Computed values

Compound & Space group & Theory & Remark & ΔH$_f$ [eV per atom] \\
\hline
MnIrO4 & C2/m & rVV10 & - & -1.22 \\
Mo$_4$Mn$_5$CrNi$_2$ & C2/m & SevenNet-l3i5 (machine-learned potential) & - & -0.02 \\
Cu$_3$In$_2$ & Cmce & PET-OMAD-S (machine-learned potential) & - & 0.02 \\
ZnS$_2$C$_2$O$_6$F$_6$ & R$\bar{3}$ & SevenNet-0 (machine-learned potential) & doubtful: it includes the strain energy of another functional's geometry & -1.43 \\
KScHfTiO$_6$ & F$\bar{4}$3m & DFT-PBEsol & - & -2.78 \\
Ge3Se2S & Amm2 & r²SCAN-L & doubtful: it includes the strain energy of another functional's geometry & -0.15 \\
MoZrSe3Te & Pm & DFT-HSE06 & doubtful: it includes the strain energy of another functional's geometry & -0.79 \\
TaCo$_2$Pd & Pmmn & DFT-r2SCAN & - & -0.09 \\